DFT results

Crystal & Space group & Method & Calculated bandgap [eV] \\
\hline
Ba$_3$Ta$_2$CrO$_9$ & P-3m1 & DFT-PBEsol & 0.00 \\